Relaxed structures from a DFT study of the reaction SiH3N(CH3)2* → SiH2N(CH3)2* + H* on Si-terminated tetragonal MoSi2(112) precovered with 5.6 I per nm²

They can include metastable forms and reference structures, such as a clean host or a free molecule. Learned potentials proposed many of the starting structures, and made any amorphous part.

A slab (I7Mo24Si60), relaxed in rev-vdW-DF2 with the first 48 atoms held:
91
Lattice="12.8556 0 0 -3.222 9.6417 0 0 0 25" pbc="T T F"
Si 3.178 3.18 6
Si 9.606 3.18 6
Si -0.039 6.394 6
Si 6.389 6.394 6
Si 3.172 9.608 6
Si 9.6 9.608 6
Si 5.609 2.397 6.673
Si 12.036 2.397 6.673
Si 2.392 5.611 6.673
Si 8.82 5.611 6.673
Si -0.825 8.825 6.673
Si 5.603 8.825 6.673
Mo 1.581 1.583 7.321
Mo 8.009 1.583 7.321
Mo 4.793 4.797 7.321
Mo 11.22 4.797 7.321
Mo 1.576 8.011 7.321
Mo 8.004 8.011 7.321
Si 3.982 0.769 7.968
Si 10.41 0.769 7.968
Si 0.765 3.983 7.968
Si 7.193 3.983 7.968
Si 3.977 7.197 7.968
Si 10.404 7.197 7.968
Si 3.196 3.199 8.641
Si 9.624 3.199 8.641
Si -0.02 6.413 8.641
Si 6.407 6.413 8.641
Si 3.191 9.627 8.641
Si 9.619 9.627 8.641
Mo 5.597 2.385 9.289
Mo 12.024 2.385 9.289
Mo 2.38 5.599 9.289
Mo 8.808 5.599 9.289
Mo -0.836 8.813 9.289
Mo 5.591 8.813 9.289
Si 1.57 1.571 9.937
Si 7.997 1.571 9.937
Si 4.781 4.785 9.937
Si 11.209 4.785 9.937
Si 1.564 7.999 9.937
Si 7.992 7.999 9.937
Si 4 0.787 10.609
Si 10.428 0.787 10.609
Si 0.784 4.001 10.609
Si 7.212 4.001 10.609
Si 3.995 7.215 10.609
Si 10.423 7.215 10.609
Mo -0.037 6.407 11.246
Mo 6.399 6.4 11.245
Mo 9.619 9.615 11.23
Mo 3.184 3.197 11.266
Mo 9.615 3.193 11.271
Mo 3.186 9.627 11.277
Si 12.044 2.415 11.851
Si 2.382 5.618 11.86
Si -0.807 8.819 11.868
Si 5.617 8.839 11.859
Si 5.607 2.372 11.968
Si 8.821 5.608 12.029
Si 4.763 4.839 12.588
Si 1.575 1.565 12.69
Si 11.234 4.84 12.681
Si 8.014 7.983 12.68
Si 8.04 1.619 12.775
Si 1.567 8.014 12.772
Mo 10.47 0.785 13.142
Mo 4.011 7.199 13.114
Mo 3.957 0.784 13.167
Mo 0.809 4.023 13.183
Mo 7.183 4.033 13.183
Mo -2.379 7.286 13.204
Si 9.769 3.126 13.801
Si 3.123 3.176 13.847
Si -0.068 6.43 13.813
Si 6.377 6.357 13.819
Si 3.463 9.483 13.802
Si 9.559 9.607 13.777
Si -0.616 2.314 14.348
Si 2.23 5.949 14.483
Si 5.913 8.624 14.469
Si -1.002 9.162 14.456
Si 5.319 3.49 14.713
Si 8.427 4.368 15.264
I 5.349 0.735 15.782
I 9.667 6.515 15.838
I 1.552 6.342 16.915
I -1.405 9.587 16.942
I 4.936 4.431 17.01
I 5.875 8.619 16.982
I 8.693 3.069 17.36
